DFT results

When a nearest-neighbor C(O)–V(O) pair in polar orthorhombic hafnium(IV) oxide (Pca2_1, orthorhombic) (charge -1, spin 1/2, on the O site with 3 Hf at a mean 2.10 Å and the O site with 4 Hf at a mean 2.18 Å, about C1 symmetry, nucleus: Hf with 5 O at 2.09 to 2.22 Å and 1 C at 2.10 Å, 3.91 Å from the atom with the most spin) is calculated with PBEsol on HSE06 geometries (remark: hardly checked against measurements for such a metal; this charge is never the stable one; the electron may be partly the host's own; the orbital term is left out, and may be large; the isotropic part lacks core polarization), the isotropic ¹⁷⁷Hf hyperfine coupling a is 34.6 MHz and the axial ¹⁷⁷Hf hyperfine coupling b (A∥ = a + 2b) is 5.71 MHz.